quartz-type BPO4 [P3121], neutral P vacancy, P-rich / r2SCAN / unrelaxed formation energy 16.36 eV / change of net moment 1 μB
triclinic Mg2B2O5, Mg interstitial, at the chemical potential limit most favorable to the defect / r²SCAN with HSE06 band edges / formation energy with Fermi level at valence band top (charge +2) -4.73 eV / formation energy with Fermi level at valence band top (charge 0) 5.31 eV
ordered MgBr0.5Cl1.5 [R-3m], S-on-Cl substitution, at the chemical potential limit most favorable to the defect / r²SCAN+rVV10 with HSE06 band edges / formation energy with Fermi level in mid gap 1.05 eV
Fe2MnGe [P4/mmm], (111) facet, outermost layer Fe2MnGe, subsurface Fe2MnGe / r2SCAN / outer atoms move out from slab middle (Mn) 0.10 Å / outer atoms move out from slab middle (Ge) 0.21 Å / outer atoms move out from slab middle (Fe) -0.04 Å